Within DFT-r2SCAN, La2Au3Sn6 in #63 is found to have a worst-axis ρ0λ of 34.9 ×10⁻¹⁶ Ω m². Within DFT-r2SCAN, Ir4ZnB3 in #47 is found to have a G of 92.2 GPa, a modulus of elasticity of 249 GPa, a Poisson's ratio of 0.35, a crystallographic density Dx of 15.7 g/cm³, a hydrostatic bulk modulus of 271 GPa and a universal anisotropy of 1.6.